Simulation summary

When Cd2MgTe3 [No. 9] is calculated with r²SCAN and r²SCAN+rVV10 (remark: signs depend on the cell's orientation), the linear electro-optic coefficient r51 is -2.45 pm/V, the linear electro-optic coefficient r13 is -2.39 pm/V, the linear electro-optic coefficient r31 is -0.07 pm/V and the linear electro-optic coefficient r53 is 0.02 pm/V.
When PtS2 [P63mc] is calculated with r²SCAN and r²SCAN+rVV10 (remark: signs depend on the cell's orientation), the linear electro-optic coefficient r33 is 5.17 pm/V, the linear electro-optic coefficient r51 is 1.59 pm/V and the linear electro-optic coefficient r13 is 0.82 pm/V.
When AlPSe3S [No. 1] is calculated with r²SCAN and r²SCAN+rVV10 (remark: signs depend on the cell's orientation), the linear electro-optic coefficient r61 is -0.57 pm/V, the linear electro-optic coefficient r43 is 0.51 pm/V, the linear electro-optic coefficient r62 is 0.50 pm/V, the linear electro-optic coefficient r21 is 0.23 pm/V, the linear electro-optic coefficient r32 is 0.22 pm/V and the linear electro-optic coefficient r33 is 0.01 pm/V.
When barium hexafluorophosphate [No. 1] is calculated with r²SCAN and r²SCAN+rVV10 (remark: signs depend on the cell's orientation), the linear electro-optic coefficient r12 is 2.11 pm/V, the linear electro-optic coefficient r61 is 2.03 pm/V, the linear electro-optic coefficient r22 is -2.00 pm/V, the linear electro-optic coefficient r52 is 0.45 pm/V, the linear electro-optic coefficient r41 is 0.39 pm/V and the linear electro-optic coefficient r63 is 0.15 pm/V.